Calculations on CoZrI5Br (space group C2/m) with r2SCAN+U yield an average volume per atom of 42.5 Å³/atom. Calculations on tetragonal BaCoSe2 (space group P4/nmm) with DFT-r2SCAN yield an average volume per atom of 25.5 Å³/atom. Calculations on rhombohedral NaSnAs (space group R3m) with r2SCAN+rVV10 yield an average volume per atom of 27.4 Å³/atom. Calculations on SmAuGe (space group P63mc) with DFT-PBE yield an average volume per atom of 22.2 Å³/atom.